Calculated properties

At the SevenNet-0 (machine-learned potential) level, Li4Co3OF8 (space group Cm) ((100) plane strained biaxially by +2%) shows an energy relative to the unstrained cell of 2.889 meV/atom and a mean in-plane stress, positive in tension of 2.285 GPa.